Simulation summary

formula  space group  case  theory  remark  result
ordered Ga₀.₅In₀.₅N  R3̄m  -  PBE  -  formation energy 0.24 eV/atom
Cu3GeO4  Cm  -  rVV10  -  magnetic moment 0.12 μB/atom
TiCrCN  P4/mmm  -  MACE-MPA-0 (machine-learned potential)  without LO-TO splitting  highest zone-center phonon 436 cm-1
ordered Hf₀.₅Zr₀.₅S₂  P2/m  under +4.5% shear between [010] and [100]  PBE+D3(BJ)  doubtful  mean electronic relative permittivity 9.650; long-wavelength refractive index (mean over directions) 3.106
NaInRe2O8  I-4  -  r2SCAN  -  formation energy -1.77 eV/atom
Nb₅CN₄  R3̄m  -  r2SCAN  -  volume 10.9 Å³/atom
NbTi₂HfN₄  Pmm2  under 4.5 GPa  PBE  -  density of states within about 0.2 eV of the Fermi level 0.395 states/eV per atom
Mo₃NbS₈  Imm2  (001) plane strained biaxially by +1%  PBE+D3(BJ)  -  lattice constant a 3.221 Å; lattice constant b 24.06 Å; lattice constant c 5.512 Å; density 4.954 g/cm³; mean distance to the nearest neighbour 2.408 Å; shortest distance from Nb to its first shell of neighbours 2.439 Å